DFT results

Cs2SnBr4I2 [I4/mmm] (on the lattice of Cs2SnCl4I2) was studied in PET-MAD-S 1.6+D3(BJ) (machine-learned potential), where its polycrystalline shear modulus in the Voigt-Reuss-Hill approximation equals 7.63 GPa, its Young's modulus E in the Hill approximation equals 20.60 GPa, its second-order elastic constant C11 equals 30.85 GPa, its second-order elastic constant C12 equals 14.01 GPa, its second-order elastic constant C13 equals 24.18 GPa and its second-order elastic constant C33 equals 29.88 GPa.
Within DFT-HSE06, AgCuNiSn [#47] is found to have a calculated Eg of 0.00 eV.
Within DFT-PBEsol, Sc3Au2Al2Zn2 [#8] is found to have a Debye temperature derived from elastic moduli of 341.5 K.
Within PET-OMat-S (machine-learned potential), TiZnAl [#194] is found to have a min. optical phonon freq. at Γ (imag. as negative) of 91.65 1/cm.
Within PET-MAD-S 1.6 (machine-learned potential), a 2D sheet of B2NSb (under an in-plane biaxial strain of +2.25%) is found to have a strain energy per atom of 10.34 meV per atom and an average in-plane stress σ2D (+ tensile, − compressive) of 2.174 N/m.
Within r2SCAN+D3(BJ), C6H10N2O4 [#72] is found to have a directional harmonic mean hole mass ⟨1/mh*⟩⁻¹ of 3.682 mₑ.
Rh3Co13 [#35] was studied in DFT-PBEsol, where its largest Rh–ligand distance in the first coordination shell equals 2.636 Å.
Within MACE-MPA-0+D3(BJ) (machine-learned potential), Sn2WMoS8 [P3m1] (-1.5% uniaxial strain along [1-100]) is found to have a volume of 19.2 A^3/atom.
KLaSiSe2S2 [#4] was studied in MACE-MPA-0 (machine-learned potential), where its E_form equals -1.40 eV atom⁻¹.
Na2BaNb2O7 [#139] was studied in DFT-PBEsol, where its directional harmonic mean hole mass ⟨1/mh*⟩⁻¹ equals 1.829 mₑ.
Sr2PtAg [#160] was studied in DFT-PBEsol, where its DOS within ~0.2 eV of EF equals 0.624 states/eV per atom.
Within optPBE-vdW, Ga8Si3GeO4 [#5] (+1.5% (100) biaxial strain) is found to have a calculated Eg of 0.00 eV.
Within DFT-HSE06, SnCd3SeTe3 [#38] is found to have a calculated density of 5.780 g/cm3, an average nearest-neighbor distance ⟨dNN⟩ of 2.812 Å, a unit-cell parameter a of 4.529 Å, a unit-cell edge length b of 10.50 Å, a c of 11.09 Å and a mean bond length between the Sn site and its 4 nearest neighbours of 3.026 Å.
K3Ag2AuAs2 [#13] was studied in DFT-r2SCAN, where its calculated Eg equals 1.19 eV.
As measured, Kr (solid, Fm-3m) at ambient pressure has an electron mass of 0.5 m_e (from Wannier series of methyl iodide impurity, impurity absorption spectra). Kr [#225] (at 4.5 GPa) was studied in DFT (LDA), where its electron effective mass equals 0.36 mₑ.
Within DFT-r2SCAN, Sr2YFeO6 [#225] is found to have a ν (Hill average) of 0.301, a polycrystalline P-wave velocity of 6.858 km/s, a transverse elastic wave velocity in the polycrystal of 3.660 km/s and a Debye temperature derived from elastic moduli of 517.6 K.
FeRh4ZnCd2 [#123] was studied in MACE-MPA-0 (machine-learned potential) (remark: not the ground state), where its min. optical phonon freq. at Γ (imag. as negative) equals 52.71 1/cm.
Co2Ni7 [#162] was studied in DFT-r2SCAN, where its DOS within ~0.2 eV of EF equals 0.967 states/eV per atom, its spin polarization near EF equals -71.83 % and its maximum local spin moment equals 1.966 μB.
CdCu7O8 [#156] was studied in DFT (LDA), where its DOS within ~0.4 eV of EF equals 1.020 states/eV per atom.
Within DFT-HSE06, ScNi3Ga2 [#194] (uniaxially strained by -2% along [0001]) is found to have a volume of 13.3 A^3/atom.
Within DFT-PBEsol, Mo2NiPt [#25] is found to have a calculated Eg of 0.00 eV.
Within SevenNet-0 (machine-learned potential), CaCu2Se2 [P-3m1] is found to have a min. optical phonon freq. at Γ (imag. as negative) of 44.09 1/cm.
Within DFT-r2SCAN, Ba3SrMg4 [#123] (uniaxially strained by +3% along [001]) is found to have a unit-cell parameter a of 4.312 Å, a c of 17.49 Å, a calculated density of 3.047 g/cm3, an average nearest-neighbor distance ⟨dNN⟩ of 3.729 Å, a minimum distance from Ba to its nearest neighbors of 3.783 Å and a largest Ba–ligand distance in the first coordination shell of 4.507 Å.
MoSi2-type Ti2Pd [#139] (shear strain of +2.25% between the [100] and [001] directions) was studied in DFT-r2SCAN, where its average nearest-neighbor distance ⟨dNN⟩ equals 2.710 Å, its minimum distance from Pd to its nearest neighbors equals 2.710 Å and its largest Pd–ligand distance in the first coordination shell equals 2.760 Å.
Sn2Mn3S3Se2 [#160] (with the lattice vectors of Sn2Cd3S3Se2) was studied in DFT-PBEsol, where its total magnetic moment per atom equals 1.47 μ_B/atom.
RbLiWO4 [#173] was studied in TPSS, where its E_form equals -2.20 eV atom⁻¹.
Within DFT-HSE06, SrCaPd2O6 [Amm2] (-2.4% uniaxial strain along [010], other dimensions held) is found to have a calculated Eg of 2.19 eV.
Within MS-B86bl, Sc4RuCo [#97] (at 8 GPa) is found to have a DOS within ~0.2 eV of EF of 0.931 states/eV per atom.
Within DFT (LDA), C4H16Cl6N2Pt [#71] (uniaxially strained by -2.4% along [100]) is found to have a calculated direct band gap of 1.975 eV.
Within DFT-PBEsol, KSrSb [#129] is found to have a second-order elastic constant C33 of 28.70 GPa, a second-order elastic constant C44 of 3.07 GPa, a median of the optical transition energies of 3.102 eV, a ν (Hill average) of 0.333, a polycrystalline P-wave velocity of 2.745 km/s and a transverse elastic wave velocity in the polycrystal of 1.373 km/s.
AgCu2Sn5 [#8] was studied in DFT-PBEsol, where its DOS within ~0.2 eV of EF equals 0.404 states/eV per atom.
Zr6FeBi2 [#189] was studied in DFT-r2SCAN, where its DOS within ~0.2 eV of EF equals 0.906 states/eV per atom.